Simulation summary

| crystal | symmetry | functional | result | experimental value |
|---|---|---|---|---|
| In2Li2GeS6 | Cc | r2SCAN | heat of formation -0.9 eV per atom | - |
| Cs2O | P-3m1 | r2SCAN+rVV10 | convex hull distance ΔE_hull 0.0 meV atom⁻¹; cohesive energy 2.66 eV per atom; mass per unit volume 4.81 g/cc | Cs2O (R-3m): density = 4.68 g/cm³; Cs2O (hexagonal, R-3m): cohesive energy = 2.4995 eV per atom (0 K) |
| Ru4Hf3Sb | R-3m | r2SCAN | plasma frequency ωp 2.13 eV; rms electron group velocity at EF 2.50 ×10⁵ m/s; product of electrical resistivity ρ and carrier mean free path λ 30.4 ×10⁻¹⁶ Ω m²; smallest principal plasma frequency 2.08 eV; largest intraband plasma frequency 2.23 eV; ρλ product along the best axis 25.5 ×10⁻¹⁶ Ω m² | - |
| CoDy6Te2 | P-62m | r2SCAN+rVV10 | Dy 5d partial density of states at the Fermi level per eV per Dy atom 0.93; Co 3d partial density of states at the Fermi level per eV per Co atom 0.74; Te 5s partial density of states at the Fermi level per eV per Te atom 0.008; Te 5p partial density of states at the Fermi level per eV per Te atom 0.060 | - |